First-principles data

Formula  Space group  Case  Theory  Remark  net spin moment [μ_B/atom]
W<sub>3</sub>Mn<sub>3</sub>B<sub>4</sub>  Amm2  under uniaxial strain of +3% in the [001] direction  optB86b-vdW  -  0.51
H4MnO2BrCl  Cm  +1.5% uniaxial strain along [010]  PBE  -  0.56
MnSe  P6<sub>3</sub>/mmc  4 GPa  revPBE  not the ground state  2.13
MnCoNi4Al4  P4mm  -  PBEsol  -  0.45
VO<sub>2</sub>  Imma  -  PBEsol  -  0.33
double perovskite Sr<sub>2</sub>CuWO<sub>6</sub>  -  -  PBE  -  0.10
KCr<sub>3</sub>O<sub>8</sub>  C2/m  -  rSCAN  -  0.25
BaCoOSe  Cmcm  -  PBEsol  -  0.72
Fe<sub>2</sub>CoNi  P4/mmm  -  r2SCAN+rVV10  -  1.97
CoFe<sub>2</sub>  Fmmm  under biaxial strain of -2% in the (001) plane  PBE  -  2.28
cubic perovskite KNiF<sub>3</sub>  -  -  PBE  not the ground state  0.40
SrMn<sub>2</sub>As<sub>2</sub>  P-3m1  -  HSE06  -  0.00